Hf3 S2 Se1 Ta1 Te5 (Pm, No. 6), (010) biaxial strain, ε_∥ = +3%, ε_⊥ = 0 by r2SCAN -> density of states within about 0.4 eV of the Fermi energy 0.383 states/eV per atom
hafnium disulphide (Pnma, No. 62) by PBEsol -> calculated lowest direct band-gap energy E_dir 0.265 eV
strontium hexafluorotitanate (R3̄m, No. 166) by LDA -> m_h* (harmonic average over directions) 2.793 m0, Voigt–Reuss–Hill shear modulus 37.79 GPa, Hill-averaged Young's modulus 100.1 GPa, stiffness matrix element C11 153.3 GPa, stiffness matrix element C12 79.24 GPa
intermetallic EuMg₂ (P6/mmm, No. 191) by r2SCAN -> density of states within about 0.4 eV of the Fermi energy 1.635 states/eV per atom, spin polarisation in the vicinity of the Fermi level 61.66 %, maximum local spin moment 6.653 Bohr magnetons
intermetallic Cu₂AuIn₄ (C2/m, No. 12) by PBEsol -> Debye temperature derived from elastic moduli 211.9 K
intermetallic SnAu (R3̄m, No. 166) by r2SCAN -> density of states within about 0.2 eV of the Fermi energy 0.413 states/eV per atom, average band velocity magnitude at E_F 14.03 10⁵ m/s, Voigt–Reuss–Hill shear modulus 15.50 GPa, Hill-averaged Young's modulus 43.62 GPa, energy relative to the P63/mmc phase 37.53 meV per atom, Poisson's ratio (Hill) 0.407 [experimental value: SnAu (δ, P63/mmc): Young's modulus 71 GPa (polycrystal, resonance), Poisson's ratio 0.3 (polycrystal, resonance)]
W3VS6Te2 (Imm2) by r2SCAN-L -> density of states within about 0.4 eV of the Fermi energy 0.315 states/eV per atom
TaMnSe₅ (tantalum manganese selenide) (P2₁/m, No. 11) by HSE12s (remark: not the ground state) -> calculated band gap 0.00 eV
Be2 Cd2 Se3 Te1 (C2, No. 5) by PET-MAD-S 1.6+D3(BJ) (machine-learned potential) -> volume 23.1 A^3/atom
FeMn₂TiO₆ (iron manganese titanium oxide) (R3, No. 146) by PBEsol (remark: doubtful: differences from other cells or methods may come from unequal k-meshes, smearings or other settings) -> compression modulus 176 GPa
intermetallic TiNbCo₃Al₃ (Pmm2, No. 25) by r2SCAN (remark: doubtful) -> net magnetization 0.39 μ_B/atom
CaHfN₂ (calcium hafnium nitride) (Pmmn, No. 59) by r2SCAN -> compression modulus 131 GPa
Cd3 Mg1 S2 Te2 (R3m, No. 160) by HISS+SOC -> conduction-band effective mass 0.17 m0
rhenium ditelluride (Pa3̄, No. 205) by LDA -> calculated band gap 0.00 eV
Cd2 Pb2 S3 Se1 (P4/mmm, No. 123) by r2SCAN -> density of states within about 0.2 eV of the Fermi energy 0.098 states/eV per atom
In6P3AsSb2 (P3m1) by OFR2 -> volume 28.7 A^3/atom